First-principles data

amorphous Al2O3 film on amorphous In3GaZn2O8, Al atom (bonded to 4 O at 1.77 to 2.04 Å and 1 N at 2.00 Å; bonded to the added N; 0.3 Å into the amorphous In3GaZn2O8 from the interface) at an O vacancy with added NH (charge 0; 1.1 Å into the amorphous In3GaZn2O8 from the interface) in a stack / HSE06 ΔSCF (remark: atoms' shifts narrowly missed their lab check; one small model of the interface; the frozen core made Al's shifts 12% off in test molecules) / core-level Al 2p binding-energy shift (relative to the same atom without the defect): -0.20 eV
amorphous Al2O3 film on amorphous SiO2, Al atom (bonded to 4 O at 1.72 to 1.88 Å; 3.9 Å from the defect's centre; 4.7 Å into the amorphous Al2O3 from the interface) at interstitial H (charge +1; 5.1 Å into the amorphous Al2O3 from the interface) in a stack / r2SCAN ΔSCF on HSE06 geometries (remark: atoms' shifts narrowly missed their lab check; one small model of the interface; includes a wider rearrangement of the stack; the frozen core made Al's shifts 12% off in test molecules) / core-level Al 2p binding-energy shift (relative to the mean line inside the amorphous Al2O3 without the defect): 0.65 eV
wurtzite aluminum nitride, nearest-neighbor Ge_Al–N_i pair, charge -2, atom: Al with 5 N at 1.85 to 2.03 Å, 2.0 Å from the defect / r2SCAN ΔSCF (remark: such values missed their lab check, which had only other elements) / core-level Al 2p binding-energy shift (relative to the perfect crystal): -1.37 eV / initial-state part of the Al 2p shift (relative to the perfect crystal): -1.27 eV / final-state (screening) part of the Al 2p shift (relative to the perfect crystal): -0.10 eV
InGaZnO4 (space group P2/m), Al on Zn's site next to Mg on Zn's site, Ga and Zn ordered in rows, charge +1, atom: Al with 5 O at 1.79 to 2.23 Å, part of the defect / PBEsol ΔSCF on r2SCAN geometries (remark: such values missed their lab check, which had only other elements) / core-level Al 2p binding-energy shift (relative to Al on Ga's site at charge 0): 0.55 eV
amorphous HfO2 on amorphous Al2O3, Al atom (bonded to 4 O at 1.75 to 1.77 Å; 2.1 Å into the amorphous Al2O3 from the interface) in a stack / PBEsol ΔSCF on HSE06 geometries (remark: atoms' shifts narrowly missed their lab check; one small model of the interface; the frozen core made Al's shifts 12% off in test molecules) / core-level Al 2p binding-energy shift (relative to the mean line inside the amorphous Al2O3): -0.29 eV / initial-state part of the Al 2p shift (relative to the mean line inside the amorphous Al2O3): -0.23 eV / final-state (screening) part of the Al 2p shift (relative to the mean line inside the amorphous Al2O3): -0.06 eV
Al2O3 on 4H-SiC(0001), Al atom (bonded to 4 O at 1.80 to 2.14 Å and 1 C at 2.06 Å; 1.1 Å into the amorphous Al2O3 from the interface at the C face (000-1) of 4H-SiC) in a stack / r2SCAN ΔSCF on HSE06 geometries (remark: atoms' shifts narrowly missed their lab check; one small model of the interface; the frozen core made Al's shifts 12% off in test molecules) / core-level Al 2p binding-energy shift (relative to the mean line inside the amorphous Al2O3): -0.60 eV
amorphous ZrO2 film on amorphous Al2O3, Al atom (bonded to 5 O at 1.82 to 1.93 Å; 0.4 Å into the amorphous Al2O3 from the interface) in a stack / r2SCAN ΔSCF on HSE06 geometries (remark: atoms' shifts narrowly missed their lab check; one small model of the interface; the frozen core made Al's shifts 12% off in test molecules) / core-level Al 2p binding-energy shift (relative to the mean line inside the amorphous Al2O3): -0.09 eV
cation-terminated In0.5Ga0.5As(001)/Al2O3 heterostructure, Al atom (bonded to 4 O at 1.71 to 1.77 Å; 6.1 Å into the amorphous Al2O3 from the interface) in a stack / HSE06 ΔSCF (remark: atoms' shifts narrowly missed their lab check; one small model of the interface; the alloy is an ordered stand-in; the frozen core made Al's shifts 12% off in test molecules) / core-level Al 2p binding-energy shift (relative to the mean line inside the amorphous Al2O3): -0.52 eV
c-silicon, nearest-neighbor Al_Si–Se_Si pair, charge +1, atom: Al with 3 Si at 2.40 to 2.41 Å and 1 Se at 2.57 Å, part of the defect / r2SCAN ΔSCF (remark: such values missed their lab check, which had only other elements; one k-point can split like atoms by about 0.3 eV) / core-level Al 2p binding-energy shift (relative to Al on Si's site at charge -1): 1.50 eV / initial-state part of the Al 2p shift (relative to Al on Si's site at charge -1): 1.41 eV / final-state (screening) part of the Al 2p shift (relative to Al on Si's site at charge -1): 0.09 eV
corundum (alumina), nearest-neighbor C_Al–O_i pair, charge -3, atom: Al with 5 O at 1.76 to 2.27 Å and 1 C at 1.86 Å, 1.9 Å from the defect / r2SCAN ΔSCF (remark: such values missed their lab check, which had only other elements) / core-level Al 2p binding-energy shift (relative to the perfect crystal): -2.00 eV / initial-state part of the Al 2p shift (relative to the perfect crystal): -1.92 eV / final-state (screening) part of the Al 2p shift (relative to the perfect crystal): -0.08 eV
amorphous Al2O3 on amorphous InGa3Zn2O8, Al atom (bonded to 4 O at 1.81 to 2.23 Å; 1.6 Å from the defect's centre; 3.7 Å into the amorphous Al2O3 from the interface) at an O vacancy (charge 0; 5.2 Å into the amorphous Al2O3 from the interface) in a stack / r2SCAN ΔSCF on HSE06 geometries (remark: atoms' shifts narrowly missed their lab check; one small model of the interface; the frozen core made Al's shifts 12% off in test molecules) / core-level Al 2p binding-energy shift (relative to the mean line inside the amorphous Al2O3 without the defect): -0.84 eV
sandwich of non-crystalline Al2O3 between molybdenum (110) slabs enriched in oxygen by 6.2 atoms per nm², Al atom (bonded to 6 O at 1.88 to 2.02 Å; 3.0 Å into the amorphous Al2O3 from the electrode's outer plane) in a stack / r2SCAN ΔSCF (remark: atoms' shifts narrowly missed their lab check; one small model of the interface; the stack has a lower, rebuilt form; the shift's zero is unsure by a few tenths of an eV; the frozen core made Al's shifts 12% off in test molecules) / core-level Al 2p binding-energy shift (relative to the mean line 3 to 5.5 Å from the metal in the amorphous Al2O3): -0.12 eV
Al0.25Ga0.75N(0001) with an overlayer of Al2O3, Al atom (bonded to 4 O at 1.81 to 1.95 Å and 1 N at 1.95 Å; 1.0 Å into the amorphous Al2O3 from the interface at the N face (000-1) of Al0.25Ga0.75N) in a stack / HSE06 ΔSCF (remark: atoms' shifts narrowly missed their lab check; one small model of the interface; the glass has partly ordered; the frozen core made Al's shifts 12% off in test molecules; includes this model's interface dipole) / core-level Al 2p binding-energy shift (relative to the mean line inside the Al0.25Ga0.75N): 1.30 eV
amorphous Al2O3 layer contacted on both sides by W(110), Al atom (bonded to 2 O at 1.80 to 1.85 Å, 3 W at 2.61 to 3.24 Å and 1 Al at 2.81 Å; 2.1 Å into the amorphous Al2O3 from the electrode's outer plane) in a stack / LAK ΔSCF on r2SCAN geometries (remark: atoms' shifts narrowly missed their lab check; one small model of the interface; the stack has a lower, rebuilt form; the shift's zero is unsure by a few tenths of an eV; the frozen core made Al's shifts 12% off in test molecules) / core-level Al 2p binding-energy shift (relative to the mean line 3 to 5.5 Å from the metal in the amorphous Al2O3): -2.36 eV
a-Al2O3/SnO(001) heterostructure, Al atom (bonded to 4 O at 1.85 to 1.98 Å and 1 Sn at 2.66 Å; 0.6 Å into the amorphous Al2O3 from the interface) in a stack / HSE06 ΔSCF on HSE06+D3(BJ) geometries (remark: atoms' shifts narrowly missed their lab check; one small model of the interface; the frozen core made Al's shifts 12% off in test molecules) / core-level Al 2p binding-energy shift (relative to the mean line inside the amorphous Al2O3): 0.11 eV
pseudomorphic Al0.25Ga0.75N on GaN(0001), Al atom (bonded to 4 N at 1.89 to 1.91 Å; 3.4 Å from the defect's centre; 4.2 Å into the Al0.25Ga0.75N from the interface at the Ga face (0001) of GaN) at interstitial H (charge +1; 5.4 Å into the Al0.25Ga0.75N from the interface at the Ga face (0001) of GaN) in a stack / r2SCAN ΔSCF on HSE06 geometries (remark: atoms' shifts narrowly missed their lab check; one small model of the interface; the alloy is an ordered stand-in; the frozen core made Al's shifts 12% off in test molecules) / core-level Al 2p binding-energy shift (relative to the same atom without the defect): 0.36 eV
bixbyite-In2O3(001)/a-Al2O3 heterostructure, Al atom (bonded to 5 O at 1.82 to 1.94 Å; 5.6 Å into the amorphous Al2O3 from the interface) in a stack / HSE06 ΔSCF (remark: atoms' shifts narrowly missed their lab check; one small model of the interface; the frozen core made Al's shifts 12% off in test molecules) / core-level Al 2p binding-energy shift (relative to the mean line inside the amorphous Al2O3): 0.14 eV
amorphous Al2O3 film on amorphous InGaZnO4, Al atom (bonded to 3 O at 1.75 to 1.79 Å and 1 N at 1.85 Å; bonded to the added N; 3.7 Å into the amorphous Al2O3 from the interface) at an O vacancy with added N (charge -1; 2.6 Å into the amorphous Al2O3 from the interface) in a stack / HSE06 ΔSCF (remark: atoms' shifts narrowly missed their lab check; one small model of the interface; includes a wider rearrangement of the stack; the frozen core made Al's shifts 12% off in test molecules) / core-level Al 2p binding-energy shift (relative to the same atom without the defect): -0.32 eV
amorphous Al2O3 on amorphous InGaZn4O7, Al atom (bonded to 4 O at 1.70 to 1.80 Å; 1.8 Å from the defect's centre; 3.3 Å into the amorphous Al2O3 from the interface) at an O vacancy (charge +2; 5.1 Å into the amorphous Al2O3 from the interface) in a stack / PBEsol ΔSCF on HSE06 geometries (remark: atoms' shifts narrowly missed their lab check; one small model of the interface; includes a wider rearrangement of the stack; the frozen core made Al's shifts 12% off in test molecules) / core-level Al 2p binding-energy shift (relative to the same atom without the defect): 1.07 eV / initial-state part of the Al 2p shift (relative to the same atom without the defect): 0.98 eV / final-state (screening) part of the Al 2p shift (relative to the same atom without the defect): 0.09 eV
HZO (space group Pc), point defect Al_Zr, polar orthorhombic phase, Hf and Zr in alternate (001) planes, charge -1, atom: Al with 6 O at 1.90 to 2.11 Å, part of the defect / PBEsol ΔSCF on r2SCAN geometries (remark: such values missed their lab check, which had only other elements) / core-level Al 2p binding-energy shift (relative to Al on Hf's site at charge -1): 0.01 eV
monoclinic gallium oxide, nearest-neighbor Al_Ga–F_O pair, charge +1, on the Ga site with 6 O at 1.94 to 2.07 Å and the O site with 3 Ga at 1.84 to 1.94 Å, atom: Al with 5 O at 1.85 to 1.98 Å and 1 F at 2.02 Å, part of the defect / HSE06 ΔSCF on r2SCAN geometries (remark: such values missed their lab check, which had only other elements) / core-level Al 2p binding-energy shift (relative to Al on Ga's site at charge 0): 0.80 eV
wurtzite ZnO (space group P63mc), Al on Zn's site next to Mg on Zn's site, charge +1, atom: Al with 4 O at 1.79 Å, part of the defect / PBEsol ΔSCF on r2SCAN geometries (remark: such values missed their lab check, which had only other elements) / core-level Al 2p binding-energy shift (relative to Al on Zn's site at charge +1): 0.01 eV
bixbyite indium oxide (space group Ia-3), nearest-neighbor Al_In–H_i pair, charge +1, on the In site with 6 O at 2.18 Å, atom: Al with 6 O at 1.90 to 2.05 Å, part of the defect / HSE06 ΔSCF on r2SCAN geometries (remark: such values missed their lab check, which had only other elements) / core-level Al 2p binding-energy shift (relative to Al on In's site at charge 0): 0.45 eV
a-Al2O3/(-201) β-Ga2O3 heterostructure, Al atom (bonded to 4 O at 1.75 to 1.83 Å; 4.9 Å into the amorphous Al2O3 from the interface) in a stack / PBEsol ΔSCF on HSE06 geometries (remark: atoms' shifts narrowly missed their lab check; one small model of the interface; the glass has partly ordered; the frozen core made Al's shifts 12% off in test molecules) / core-level Al 2p binding-energy shift (relative to the mean line inside the amorphous Al2O3): -0.09 eV / initial-state part of the Al 2p shift (relative to the mean line inside the amorphous Al2O3): -0.11 eV / final-state (screening) part of the Al 2p shift (relative to the mean line inside the amorphous Al2O3): 0.02 eV